* N_S defect in a free-standing 2H-WS2 monolayer: r2SCAN+rVV10 (remark: a lower bound, as the guest's own compounds aren't counted; not checked against measurements) E_form of the neutral defect, W-rich, N reference: N2 gas 0.40 eV, E_form of the neutral defect, S-rich, N reference: N2 gas 1.68 eV